Computed values

Calculations on VTaN$_2$ [P3m1] (-3% biaxial strain parallel to (0001)) with DFT (PBE) yield a lattice constant a of 3.002 Å, a lattice constant c of 5.898 Å, a density of 9.379 g/cm³, a mean distance to the nearest neighbour of 1.901 Å, a shortest distance from Ta to its first shell of neighbours of 2.013 Å and a longest distance from Ta to its first shell of neighbours of 2.118 Å.